triclinic C4H12F4O2Se2Sn2 [#2], external pressure of 1.5 GPa
functional: r2SCAN+D3(BJ)
remark: without LO-TO splitting
highest optical phonon frequency at Γ: 3193 cm^-1

MgSn2PbTe4 [P2/m]
functional: DFT-PBEsol
remark: without LO-TO splitting
highest optical phonon frequency at Γ: 167 cm^-1

trigonal Be3Cd3SeTe5 [#156]
functional: DFT-PBEsol
remark: without LO-TO splitting
highest optical phonon frequency at Γ: 508 cm^-1

tetragonal CuFe4Sc5 [#123]
functional: PET-OMat-S (machine-learned potential)
remark: without LO-TO splitting
highest optical phonon frequency at Γ: 245 cm^-1

orthorhombic Al3Ge3Ir2Rh4 [#47]
functional: PET-OMat-S (machine-learned potential)
remark: without LO-TO splitting
highest optical phonon frequency at Γ: 323 cm^-1

rhombohedral Al2CSi [#166]
functional: MACE-MPA-0 (machine-learned potential)
remark: without LO-TO splitting
highest optical phonon frequency at Γ: 501 cm^-1

LiAlS2 [R-3m]
functional: DFT-PBEsol
remark: without LO-TO splitting
highest optical phonon frequency at Γ: 608 cm^-1

cubic GaPtS8W4 [#216]
functional: DFT-PBEsol
remark: without LO-TO splitting
highest optical phonon frequency at Γ: 619 cm^-1

Pd5Ni [P-62m]
functional: DFT-PBEsol
remark: without LO-TO splitting
highest optical phonon frequency at Γ: 231 cm^-1

Ag2CuAl6 [Immm]
functional: DFT-PBEsol
remark: without LO-TO splitting
highest optical phonon frequency at Γ: 301 cm^-1

C6ClI2N3O6 [C2]
functional: rVV10
remark: without LO-TO splitting
highest optical phonon frequency at Γ: 1490 cm^-1

KBiF6 [R-3]
functional: DFT-PBEsol
remark: without LO-TO splitting
highest optical phonon frequency at Γ: 536 cm^-1

cubic CoCs2O6Rb [#225]
functional: PET-OMat-S (machine-learned potential)
remark: without LO-TO splitting
highest optical phonon frequency at Γ: 592 cm^-1

NiAgGe2 [P21/m]
functional: DFT-PBEsol
remark: without LO-TO splitting
highest optical phonon frequency at Γ: 239 cm^-1

Fe5Ga4Si [P4/mmm]
functional: PET-OMat-S (machine-learned potential)
remark: without LO-TO splitting
highest optical phonon frequency at Γ: 341 cm^-1

Ca2MnSbO6 [C2/m]
functional: PET-OMat-S+D3(BJ) (machine-learned potential)
remark: not the ground state; without LO-TO splitting
highest optical phonon frequency at Γ: 729 cm^-1

rhombohedral ordered NbGa0.5Al1.5 [#166]
functional: BEEF-vdW
remark: without LO-TO splitting
highest optical phonon frequency at Γ: 530 cm^-1

trigonal Au3CoSn4 [#164]
functional: MACE-MPA-0 (machine-learned potential)
remark: without LO-TO splitting
highest optical phonon frequency at Γ: 202 cm^-1

orthorhombic AlGa4InN6 [#65], ε_[001] = -1.6%, uniaxial
functional: DFT-PBEsol
remark: without LO-TO splitting
highest optical phonon frequency at Γ: 725 cm^-1

tetragonal Pd8Sc [#139]
functional: DFT-PBEsol
remark: without LO-TO splitting
highest optical phonon frequency at Γ: 224 cm^-1

BaPtP6 [C2/m]
functional: vdW-DF
remark: without LO-TO splitting
highest optical phonon frequency at Γ: 445 cm^-1

cubic Re3Si [#225]
functional: DFT (LDA)
remark: without LO-TO splitting
highest optical phonon frequency at Γ: 248 cm^-1

tetragonal Hg2PoTe [#123], ε_[110] = +1%, uniaxial
functional: DFT-HSE06
remark: without LO-TO splitting
highest optical phonon frequency at Γ: 101 cm^-1

SnZrS2Se2, sheet, on the lattice of SnGeS2Se2
functional: DFT-PBEsol
remark: without LO-TO splitting
highest optical phonon frequency at Γ: 340 cm^-1

trigonal Cl6CsCuIr [#149]
functional: DFT-PBEsol
remark: without LO-TO splitting
highest optical phonon frequency at Γ: 340 cm^-1

YCr2AlO6 [R3]
functional: MACE-MPA-0+D3(BJ) (machine-learned potential)
remark: without LO-TO splitting
highest optical phonon frequency at Γ: 734 cm^-1

BaSrZn2 [R3m]
functional: DFT-PBEsol
remark: without LO-TO splitting
highest optical phonon frequency at Γ: 159 cm^-1

monoclinic MoNb [#12]
functional: PET-OMAD-S (machine-learned potential)
remark: without LO-TO splitting
highest optical phonon frequency at Γ: 241 cm^-1

tetragonal Ba2CoNPt [#123]
functional: DFT-PBEsol
remark: not the ground state; doubtful; without LO-TO splitting
highest optical phonon frequency at Γ: 868 cm^-1

tetragonal InMg5Ru4 [#123]
functional: DFT-PBEsol
remark: without LO-TO splitting
highest optical phonon frequency at Γ: 406 cm^-1

ScAlN2 [R-3m]
functional: PET-MAD-S 1.6 (machine-learned potential)
remark: without LO-TO splitting
highest optical phonon frequency at Γ: 726 cm^-1

Ni6In [R-3]
functional: PET-OMat-S (machine-learned potential)
remark: without LO-TO splitting
highest optical phonon frequency at Γ: 263 cm^-1